Computed values

According to DFT-HSE06, a Vac<sub>Te</sub> center in ScSbTe<sub>3</sub> in Pnma, orthorhombic (Wyck. 4c, x/a = 0.29, y/b = 0.25, z/c = 0.21) (remark: further charges may be stable) has a transition level above valence band (+2/0) of 0.31 eV, a transition level below conduction band (+2/0) of 0.84 eV, a transition level above valence band (0/-1) of 0.56 eV, a transition level below conduction band (0/-1) of 0.59 eV, a transition level above valence band (-1/-2) of 0.84 eV and a transition level below conduction band (-1/-2) of 0.31 eV. According to DD-RSH-CAM, a Sn<sub>In</sub> center in AlIn<sub>2</sub>As<sub>3</sub> in I-4m2, tetragonal has a transition level above valence band (+1/0) of 1.25 eV and a transition level below conduction band (+1/0) of 0.00 eV. At the DFT-HSE06 level, an O<sub>i</sub> center in Sr<sub>2</sub>GeO<sub>4</sub> in Fddd, orthorhombic shows a transition level above valence band (+2/+1) of 0.19 eV, a transition level below conduction band (+2/+1) of 5.04 eV, a transition level above valence band (+1/0) of 0.91 eV, a transition level below conduction band (+1/0) of 4.33 eV, a transition level above valence band (0/-1) of 2.97 eV and a transition level below conduction band (0/-1) of 2.26 eV. According to r²SCAN+rVV10 with HSE06 band edges, a Vac<sub>As</sub> center in MgCaBaAsP in Cmc2<sub>1</sub>, orthorhombic (remark: further charges may be stable) has a transition level above valence band (+2/+1) of 0.49 eV, a transition level below conduction band (+2/+1) of 0.83 eV, a transition level above valence band (+1/0) of 1.29 eV and a transition level below conduction band (+1/0) of 0.02 eV. According to DFT-r2SCAN, Al on Ga's site next to Be on Ga's site in beta-Ga2O3 in C2/m has a transition level above valence band (+1/0) of -0.08 eV and a transition level above valence band (0/-1) of 0.41 eV. At the DD-RSH-CAM level, an In<sub>Cd</sub> center in ordered Mg<sub>0.25</sub>Cd<sub>0.75</sub>O in Pmmm, orthorhombic (on the 2t position at 0.5, 0.5, 0.24) (remark: further charges may be stable) shows a transition level above valence band (+1/0) of 2.08 eV and a transition level below conduction band (+1/0) of 0.00 eV. At the r²SCAN+rVV10 with HSE06 band edges level, a Br<sub>Se</sub> center in ordered MgTe<sub>0.5</sub>Se<sub>0.5</sub> in Cm, monoclinic (2a (0.93, 0, 0.29)) shows a transition level above valence band (+1/0) of 2.95 eV and a transition level below conduction band (+1/0) of 0.06 eV. At the r²SCAN with HSE06 band edges level, Ga on Ge's site in Ge3N4 in P31c (site 6c at 0.09 0.83 0.3) (remark: further charges may be stable) shows a transition level above valence band (0/-1) of 0.97 eV and a transition level below conduction band (0/-1) of 2.82 eV. According to r²SCAN+rVV10 with HSE06 band edges, a Zn<sub>Te</sub> center in ZnTe in P6<sub>3</sub>mc, hexagonal (Wyck. 2b, frac. coords. 1/3 2/3 0.22) has a transition level above valence band (-1/-2) of 1.82 eV and a transition level below conduction band (-1/-2) of 0.51 eV. At the r²SCAN with HSE06 band edges level, a N<sub>O</sub> center in Nb<sub>3</sub>LiO<sub>8</sub> in Cmcm, orthorhombic (Wyck. 4c, x/a = 0, y/b = 0.79, z/c = 0.25) shows a transition level above valence band (+1/0) of 1.08 eV, a transition level below conduction band (+1/0) of 3.07 eV, a transition level above valence band (0/-1) of 1.56 eV and a transition level below conduction band (0/-1) of 2.59 eV. According to DFT-HSE06, W on Mg's site in double perovskite Ba2MgWO6 in Fm-3m has a transition level above valence band (+4/+3) of 3.40 eV, a transition level below conduction band (+4/+3) of 0.92 eV, a transition level above valence band (+3/+1) of 3.55 eV and a transition level below conduction band (+3/+1) of 0.77 eV. At the DFT-HSE06 level, K on Si's site in 4H-SiC in P63mc (site 2a at 0 0 0) shows a transition level above valence band (+1/0) of 1.16 eV, a transition level below conduction band (+1/0) of 1.99 eV, a transition level above valence band (0/-1) of 1.70 eV, a transition level below conduction band (0/-1) of 1.44 eV, a transition level above valence band (-1/-2) of 2.03 eV and a transition level below conduction band (-1/-2) of 1.11 eV. According to DFT-HSE06, Cr on Ga's site in Y4Ga2O9 in P21/c has a transition level above valence band (0/-1) of 4.34 eV, a transition level below conduction band (0/-1) of 1.00 eV, a transition level above valence band (-1/-2) of 4.48 eV, a transition level below conduction band (-1/-2) of 0.86 eV, a transition level above valence band (-2/-3) of 5.08 eV and a transition level below conduction band (-2/-3) of 0.25 eV. At the DFT-HSE06 level, a F<sub>O</sub> center in MoCdTeO<sub>6</sub> in P-42<sub>1</sub>m, tetragonal (4e site (0.18, 0.68, 0.43)) shows a transition level above valence band (+1/0) of 2.81 eV and a transition level below conduction band (+1/0) of 1.52 eV. At the r²SCAN with HSE06 band edges level, a F<sub>O</sub> center in Ti<sub>6</sub>Li<sub>2</sub>O<sub>13</sub> in C2/m, monoclinic (atomic position 4i: 0.16, 0, 0.9) (remark: further charges may be stable) shows a transition level above valence band (+1/0) of 3.87 eV and a transition level below conduction band (+1/0) of 0.76 eV. At the DFT-HSE06 level, a Zr<sub>La</sub> center in Cu<sub>3</sub>La<sub>3</sub>Sb<sub>4</sub> in I-43d, cubic shows a transition level above valence band (+1/0) of 0.54 eV and a transition level below conduction band (+1/0) of 0.00 eV.